anatase TiO$_{2}$ co-doped with 1 Dy on Ti and 1 F on O sites per 16 formula units, lowest in energy of the arrangements tried, cell shape and volume relaxed, space group P1, parent anatase cell axes with a ≤ b by DFT-LDA (remark: not checked against measurements; functionals give different space groups; includes local shifts around the defects) => average Ti polar off-centering along a 0.004 angstrom, average polar displacement of Ti along b 0.002 angstrom, average polar displacement of Ti along c 0.023 angstrom